First-principles data

| Formula | Symmetry | System | Method | Remark | Magnetic moment [μB/atom] |
|---|---|---|---|---|---|
| Co4RhRu2 | Cm | - | r2SCAN | - | 1.2 |
| GdS2 (gadolinium disulfide) | P2_1/c | (001) slab, 11.6 Å thick film | r2SCAN | - | 2.3 |
| CmAs | Fm-3m | (001) slab, 8.7 Å thick film | LDA | - | 3.5 |
| Ir3Fe2 | R-3m | (10-11) slab, 9.2 Å thick film | r2SCAN | - | 1.4 |
| MoCo8 | I4/mmm | - | PBEsol | - | 1.0 |
| NiSb2O6 | P42/mnm | - | HSE06 | - | 0.2 |
| ZnSr2Ba2 | - | (001) thin film, slab thickness of about 13 Å, indexed in the ordered cell, Sr atoms nearest the surface replaced with Eu | PBEsol | - | 3.0 |
| IrSc6O12 | R-3 | - | HSE06 | - | 0.2 |
| σ-Ni2P2O7 | P21/c | (010) surface, 9.8 Å film | PBEsol | not the ground state | 0.4 |
| Ti4CoPd | P4/mmm | (101) surface, 11.4 Å film | PBEsol | - | 0.0 |
| PtVSe4 | C2/m | - | rVV10 | - | 0.2 |
| Al2FeVMn4 | P4/mmm | - | r2SCAN | doubtful | 1.5 |
| CoIrGe2 | P4/mmm | (110) slab, 6.2 Å thick film | r2SCAN | - | 0.3 |
| Zr4FeCu3 | P4/mmm | (110) surface, 11.3 Å film | HSE06 | - | 0.2 |
| Zn6Cu2Mn | C2/m | (100) slab, 10.5 Å thick film | PBEsol | not the ground state | 0.4 |
| rock-salt thulium antimonide | - | - | PBEsol+U+SOC | - | 0.8 |
| Sc5Co4Sn | P4/mmm | (110) surface, 4.3 Å film | r2SCAN | - | 0.3 |
| CmPd3 | Pm-3m | - | HSE06 | not the ground state | 1.8 |
| Heusler InNi2U | - | (110) slab, 4.5 Å thick film | r2SCAN | - | 0.7 |
| NpPt | Cmcm | (010) surface, 20.6 Å film | rMS-RPBEl | - | 2.0 |
| Fe9Ge | C2/m | - | HSE06 | - | 2.5 |
| Ni2Pt4CoFe | I4/mmm | (100) slab, 9.5 Å thick film | HSE06 | doubtful: the cells may be in different spin or electronic states, so their differences needn't come from the stated change | 1.2 |
| VBa2O4 | I4/mmm | (001) slab, 19.9 Å thick film | LDA | - | 0.1 |
| SnFe2Ba3O9 | P-3m1 | - | LDA | - | 0.5 |